Computed values

zinc blende Si0.5Ge0.5, hydrogen at an interstitial site, ordered alloy, charge state +1 / r2SCAN (remark: such values missed their lab check; one k-point can split like atoms by about 0.3 eV) / initial-state Ge 2p binding-energy shift from the perfect crystal (one atom 1.7 Å from the defect's centre): 0.97 eV / initial-state Ge 2p binding-energy shift from the perfect crystal (mean over 3 atoms 3.1 Å from the defect's centre): 0.31 eV / initial-state Ge 2p binding-energy shift from the perfect crystal (mean over 3 atoms 4.1 Å from the defect's centre): 0.29 eV
diamond-cubic germanium in Fd-3m, nitrogen-vacancy complex, at the experimental lattice parameters, charge state -3 / r2SCAN (remark: such values missed their lab check; one k-point can split like atoms by about 0.3 eV) / initial-state Ge 2p binding-energy shift from the perfect crystal (mean over 3 atoms 2.6 Å from the defect's centre): 0.04 eV / initial-state Ge 2p binding-energy shift from the perfect crystal (one atom 2.8 Å from the defect's centre): -1.05 eV / initial-state Ge 2p binding-energy shift from the perfect crystal (mean over 2 atoms 2.9 Å from the defect's centre): -1.14 eV / initial-state Ge 2p binding-energy shift from the perfect crystal (mean over 2 atoms 3.9 Å from the defect's centre): -0.40 eV / initial-state Ge 2p binding-energy shift from the perfect crystal (mean over 4 atoms 4.1 Å from the defect's centre): -0.72 eV / initial-state Ge 2p binding-energy shift from the perfect crystal (mean over 2 atoms 4.2 Å from the defect's centre): -0.76 eV